Computed values

Task: estimate the r2SCAN meta-GGA result for rutile GeO2 (P42/mnm) with a 6.25% Zr fraction on the Ge sublattice (2.2×10²¹ cm⁻³) (periodically doped with neutral impurities, r2SCAN cell parameters from before doping, excluding SOC) (remark: not checked against measurements).
Answer: mean energy of the second-lowest Zr d level in the conduction band (above the valence band edge) 5.42 eV, bottom of the second-lowest Zr d level in the conduction band (above the valence band edge) 4.87 eV, top of the second-lowest Zr d level in the conduction band (above the valence band edge) 5.89 eV, filling of the second-lowest Zr d level in the conduction band 0.0 % and share on Zr of the second-lowest Zr d level in the conduction band 62 %